MnAsO4 in Cmmm, #65
functional: hybrid DFT (HSE06)
calculated electronic band gap: 3.60 eV

Ca3Cu in P4/mmm, #123
functional: DFT (r2SCAN)
calculated electronic band gap: 0.00 eV

Ag2H2F5 in C2/m
functional: DFT (r2SCAN)
calculated electronic band gap: 0.07 eV

AcNpO4 in C2/c
functional: hybrid DFT (HSE06)
calculated electronic band gap: 2.88 eV

K6VBr8 in Fm-3m, #225
functional: r²SCAN+U+rVV10
calculated electronic band gap: 3.10 eV

Ba2BiZnO6 in Fm-3m, #225
functional: DFT (r2SCAN)
calculated electronic band gap: 0.00 eV

Zr5C3As2 in R-3m, #166
functional: DFT (r2SCAN)
calculated electronic band gap: 0.00 eV

Ca2AgScSe4 in P2/m, #10
functional: hybrid DFT (HSE06)
calculated electronic band gap: 1.31 eV